Simulation summary

Q: What does r2SCAN+rVV10 give for La substituting for Hf at a (011)-oriented head-to-tail 90° domain wall in ferroelectric orthorhombic HfO$_2$ (Pca21) (twin operation (a,c,b) swapping the b and c axes, q = -1, defect position (0.5, 0.5, 0) in the non-polar parent cell, wall area per defect 74 Å²) (remark: not checked against measurements; the two domains differ here, though by symmetry they shouldn't; the periodic cell distorts the wall's potential step; uncorrected for its images' field, which can attract the wall)?
A: The absolute difference in defect energy between the two domains is 0.070 eV.

Q: What does r2SCAN on r2SCAN+rVV10 geometries give for Y in place of Hf paired with a vacancy of O at the 180° domain wall on (100) in polar orthorhombic (Pca21) HfO2 (with the tetragonal pattern reversed and the polar layers in register, charge +1, defect at (0, 0, 0) and (-0.25, -0.25, 0.25) of the non-polar parent's cell, 3-fold O site, one defect per 51 Å² of wall) (remark: not checked against measurements; uncorrected for its images' field, which can attract the wall)?
A: The absolute difference in defect energy between the two domains is 0.001 eV.

Q: What does HSE06 on r2SCAN+rVV10 geometries give for Sr_Al substitutional defect at the 180° DW on (11$\bar{2}$0) in wz-AlN (inversion boundary with armchair structure, defects carrying charge -1, one in each 107 Å² of the wall plane) (remark: not checked against measurements; uncorrected for its images' field, which can attract the wall)?
A: The absolute difference in defect energy between the two domains is 0.000 eV.

Task: estimate the HSE06 on r2SCAN+rVV10 geometries result for Y in place of Hf paired with a vacancy of O at the head-to-tail 90° domain wall on (011) in polar orthorhombic (Pca21) Hf0.5Zr0.5O2 (a twin that exchanges b and c, by the operation (a,c,b), cations ordered in planes that alternate along a, charge +1, defect at (0, 0, 0) and (0.25, -0.25, -0.25) of the non-polar parent's cell, 3-fold O site, one defect per 75 Å² of wall) (remark: not checked against measurements; the periodic cell distorts the wall's potential step; uncorrected for its images' field, which can attract the wall).
Answer: absolute difference in defect energy between the two domains 0.001 eV

Q: What does LDA on r2SCAN+rVV10 geometries give for La_Hf–V_O pair at the 180° (100) DW in polar o-phase Hf$_{0.5}$Zr$_{0.5}$O$_2$ (Pca2_1) (unchanged tetragonal pattern, no offset of the polar layers, alternating (001) cation layers, defect complex of charge +1 at (0, 0, 0) and (0.25, -0.25, -0.25) in the nonpolar parent's unit cell, 3-coordinated O site, one complex per 51 Å² of domain wall) (remark: not checked against measurements; uncorrected for its images' field, which can attract the wall)?
A: The absolute difference in defect energy between the two domains is 0.783 eV.

Task: estimate the r2SCAN+rVV10 result for a vacancy on the O sublattice at the 180° ferroelectric domain wall on (010) in polar orthorhombic (Pca2₁) HfO$_2$ (DW type: tetragonal pattern conserved with no polar-layer offset, charge: +2, defect position in nonpolar parent cell: (0.25, 0.75, 0.25), site: 3-fold O, DW area per defect: 106 Å²) (remark: not checked against measurements; uncorrected for its images' field, which can attract the wall).
Answer: absolute difference in defect energy between the two domains 0.013 eV

Q: What does PBEsol on r2SCAN+rVV10 geometries give for As_N substitutional defect at the 180° DW on (10$\bar{1}$0) in wz-AlN (IDB* zigzag wall, q = 0, 185 Å² of wall per defect) (remark: not checked against measurements)?
A: The absolute difference in defect energy between the two domains is 0.000 eV.

Q: What does r2SCAN+rVV10 give for Y_Zr–V_O pair at the 180° (100) DW in polar o-phase ZrO$_2$ (Pca2_1) (tetragonal mode preserved across the wall, polar layers in registry, q = +1, defect pair at (0, 0, 0) and (0.25, -0.25, 0.25) in the nonpolar parent cell, 3-fold coordinated O site, one pair per 51 Å² of wall) (remark: not checked against measurements; the defect changes its form as the wall passes; uncorrected for its images' field, which can attract the wall)?
A: The absolute difference in defect energy between the two domains is 0.096 eV.

Task: estimate the r2SCAN+rVV10 result for aluminum substituted on the hafnium site at the 180° domain wall on (100) in ferroelectric Pca2_1 Hf$_{0.5}$Zr$_{0.5}$O$_2$ (tetragonal distortion pattern retained, polar layers in registry, alternating (001) cation planes, q = -1, defect at fractional coordinates (0, 0, 0) of the nonpolar parent, 51 Å² of wall per defect) (remark: not checked against measurements; the two domains differ here, though by symmetry they shouldn't; uncorrected for its images' field, which can attract the wall).
Answer: absolute difference in defect energy between the two domains 0.033 eV

Task: estimate the PBEsol on r2SCAN+rVV10 geometries result for Al_Hf–V_O pair at the 180° (010) DW in polar o-phase HfO$_2$ (Pca2_1) (tetragonal mode preserved across the wall, polar layers in registry, q = +1, defect pair at (0, 0, 0) and (-0.25, -0.25, -0.25) in the nonpolar parent cell, 3-fold coordinated O site, one pair per 53 Å² of wall) (remark: not checked against measurements; the defect partly reverses its neighbours; uncorrected for its images' field, which can attract the wall).
Answer: absolute difference in defect energy between the two domains 0.680 eV

Task: estimate the HSE06 on r2SCAN+rVV10 geometries result for gadolinium substituted on the hafnium site at the 180° domain wall on (100) in ferroelectric Pca2_1 Hf$_{0.5}$Zr$_{0.5}$O$_2$ (tetragonal distortion pattern retained, polar layers in registry, alternating (001) cation planes, q = -1, defect at fractional coordinates (0, 0, 0) of the nonpolar parent, 51 Å² of wall per defect) (remark: not checked against measurements; the two domains differ here, though by symmetry they shouldn't; uncorrected for its images' field, which can attract the wall).
Answer: absolute difference in defect energy between the two domains 0.026 eV

Q: What does r2SCAN on r2SCAN+rVV10 geometries give for Si in place of Hf paired with a vacancy of O at the 180° domain wall on (010) in polar orthorhombic (Pca21) Hf0.5Zr0.5O2 (with the tetragonal pattern kept and the polar layers in register, cations ordered in planes that alternate along c, charge 0, defect at (0, 0, 0) and (0.25, -0.25, 0.25) of the non-polar parent's cell, 3-fold O site, one defect per 53 Å² of wall) (remark: not checked against measurements; the defect partly reverses its neighbours)?
A: The absolute difference in defect energy between the two domains is 0.336 eV.

Task: estimate the PBEsol on r2SCAN+rVV10 geometries result for La_Zr–V_O pair at the 180° (100) DW in polar o-phase ZrO$_2$ (Pca2_1) (with the tetragonal pattern reversed and the polar layers in register, charge +1, defect at (0, 0, 0) and (0.25, -0.25, -0.25) of the non-polar parent's cell, 3-fold O site, one defect per 51 Å² of wall) (remark: not checked against measurements; uncorrected for its images' field, which can attract the wall).
Answer: absolute difference in defect energy between the two domains 0.112 eV

Q: What does PBEsol on r2SCAN+rVV10 geometries give for a proton bound to O at the 180° domain wall on (100) in polar orthorhombic (Pca21) ZrO2 (with the tetragonal pattern kept and the polar layers in register, charge +1, defect at (0.25, 0.75, 0.25) of the non-polar parent's cell, 3-fold O site, one defect per 51 Å² of wall) (remark: not checked against measurements; uncorrected for its images' field, which can attract the wall)?
A: The absolute difference in defect energy between the two domains is 0.005 eV.

Q: What does r2SCAN+rVV10 give for a vacancy of O at the 180° domain wall on (100) in polar orthorhombic (Pca21) Hf0.5Zr0.5O2 (with the tetragonal pattern kept and the polar layers in register, cations ordered in planes that alternate along c, charge 0, defect at (0.25, 0.25, 0.25) of the non-polar parent's cell, 4-fold O site, one defect per 51 Å² of wall) (remark: not checked against measurements)?
A: The absolute difference in defect energy between the two domains is 0.038 eV.

Task: estimate the r2SCAN on r2SCAN+rVV10 geometries result for nitrogen substituted on the oxygen site at the 180° domain wall on (010) in ferroelectric Pca2_1 Hf$_{0.5}$Zr$_{0.5}$O$_2$ (with the tetragonal pattern kept and the polar layers in register, cations ordered in planes that alternate along c, at -2% biaxial strain across the polar axis, charge -1, defect at (0.25, 0.75, 0.25) of the non-polar parent's cell, 3-fold O site, one defect per 53 Å² of wall) (remark: not checked against measurements; the periodic cell distorts the wall's potential step; uncorrected for its images' field, which can attract the wall).
Answer: absolute difference in defect energy between the two domains 0.055 eV